With r²SCAN+rVV10, we obtain for C16H4N4Cl4 (P-1) an incompressibility of 15 GPa. With r2SCAN meta-GGA, we obtain for Ca$_2$Ge$_4$NiRh (Amm2) a Ni–Ge nearest-neighbor distance of 2.45 angstrom, a Rh–Ge nearest-neighbor distance of 2.51 angstrom, a Ca–Ni nearest-neighbor distance of 2.96 angstrom and a Ca–Rh nearest-neighbor distance of 2.98 angstrom.